DFT results

- ordered AlP$_{0.6}$Sb$_{0.4}$ (I-4m2): PET-OMat-S+D3(BJ) (machine-learned potential) compression modulus 71 GPa